First-principles data

Compound  Symmetry  Case  Theory  Remark  Hole effective mass (harmonic mean over directions) [mₑ]
SiGe5N8  Pm, No. 6  +1.5% biaxial strain in the (001) plane  GGA-PBEsol  doubtful  1.454
Al2PAs  R3m, No. 160  -  GGA-PBE  -  0.286